{"compound": "NH3 adsorbed on Cl-terminated Ge(100)-(2×1) with one Cl per dimer atom", "system": "coverage 0.78 per nm², intact", "method": "r2SCAN+rVV10", "shortest bond from adsorbate N to surface Ge [Å]": 2.44, "shortest hydrogen bond (N-H···Cl, from the adsorbate's H to the acceptor) [Å]": 2.46, "largest change in N-H bond length on adsorption [Å]": 0.005}